Computed values

The reaction Si-O + H2S → Si-SH + H-O of one molecule with one Si-O bond in organosilicate glass (SiCOH) with CH3/Si = 2/3 (Si<sub>27</sub>C<sub>18</sub>O<sub>45</sub>H<sub>54</sub> model) (at one 1.64 Å bond picked for a low product, with the attacked Si bonded to 3 O and 1 C, and the leaving O to 2 Si at an angle of 134° to the bond, with the molecule beside it, before it reacts) was studied in r2SCAN+rVV10 (remark: the glass is a bond-switching model), where its partial charge of the attacked silicon from Bader analysis equals 3.16 e, its q<sub>Bader</sub>(leaving O) equals -1.64 e, its Bader charge q of the S from the incoming molecule equals 0.02 e and its partial charge (Bader) on the transferred H equals 0.00 e.
Within r2SCAN+rVV10, the reaction Si-H + NH3 → Si-NH2 + H2 of one molecule with one Si-H bond in hydrogenated amorphous silicon carbide (SiC:H) with 42% H (modelled as Si40C44H60) (at one 1.5 Å bond picked for a low transition state, with the attacked Si bonded to 1 H and 3 C, and the leaving H to 1 Si, in the product) (remark: the glass is a bond-switching model) is found to have a partial charge of the attacked silicon from Bader analysis of 2.84 e and a Bader charge q of the N from the incoming molecule of -1.58 e.
The reaction Si-H + H2O → Si-OH + H2 of one molecule with one Si-H bond in hydrogenated amorphous silicon carbonitride (a-SiCN:H, 39 at.% H, Si<sub>36</sub>N<sub>22</sub>C<sub>28</sub>H<sub>54</sub> cell) (at one 1.49 Å bond picked for a low transition state, with the attacked Si bonded to 1 H, 2 N and 1 C, and the leaving H to 1 Si, in the product) was studied in r2SCAN+rVV10 (remark: the glass is a bond-switching model), where its partial charge of the attacked silicon from Bader analysis equals 3.02 e and its Bader charge q of the O from the incoming molecule equals -1.47 e.